Computed values

- bare AlN(10-10), ordered monolayer of the phosphonic acid C11H25O3P (R-PO(OH)2 → RPO3H* + H*, R = undecyl, H* on a surface anion), 3.24 molecules per nm², 1 per cell: rev-vdW-DF2 (remark: protons moved, so the layer isn't quite the equation's product) number of gauche dihedrals in the tail chains 0 per cell, ⟨N$_{bonds}$⟩ (molecule–surface) 2 per molecule, mean O_ads–Al_surf bond length 1.76 Å